Simulation summary

## amorphous SiO2 with 4.1 OH per nm², band of the Si-C stretch of CH3 bonded to Si (mixed with the skeletal bend at Si bonded to C, two N and O; one mode per cell) at the reacting site after the step O-H* + SiMe2(NMe2)2 → O-SiMe(NMe2)2* + CH4, 1.5 nm² cell
r2SCAN+rVV10 results
remark: one small patch, and a learned potential made the glass; the product may have lower forms
avg. bond length (stretching bonds): 1.850 Å
Cartesian IFC between the bonded atoms in the bond direction: 15.9 eV/Å²
relative weight of the specified vibration in the band: 52 %